Calculated properties

We ran DFT-r2SCAN on the (110) surface of BaNb8O14 [Pbam, No. 55] (half a plane of Ba2O2 termination above Nb) and found that its workfunction is 3.39 eV.
We ran DFT-HSE06 on a pair made of a substitutional Se impurity at the As site and a substitutional O impurity at the As site (Se_As–O_As) in GaAs and found that its pairing energy for p-type limit, EF = Ev (isolated defects minus complex) is -0.16 eV.
We ran DFT-r2SCAN on the (010) surface of Ca3Pd2P4 [C2/m, No. 12] (Ca3Pd2P4 termination above Ca3Pd2P4) and found that its directionally averaged tensile surface stress is -0.7 N/m.
We ran r2SCAN+rVV10 on Ca2CuAl [R3m] and found that its layer strain upon isolation from the bulk is 0.9 %, its interlayer d-spacing of the bulk is 7.19 angstrom and its shortest interlayer contact is 4.18 angstrom.